Calculated properties

compound & system & method & remark & area-normalised count of contacts from film zirconium to electrode rhodium [per nm²] & closest Zr(film)···Rh(electrode) contact [Å] & ⟨d⟩ of Zr(film)–Rh(electrode) contacts [Å] \\
\hline
shorted Hf$_{0.5}$Zr$_{0.5}$O$_{2}$-based FeCAP (Pca21 phase, (111) orientation) with Rh(111) electrodes & 6 cation planes thick, ordered alloy, fcc Rh strained to fit the film, abrupt single-domain model, polarization counted from cubic fluorite, with 1 O added for each outermost cation at its top interface, polarized toward the top interface, at the interface that the polarization points away from & r2SCAN+rVV10 & not checked against measurements & 15.5 & 2.96 & 3.41 \\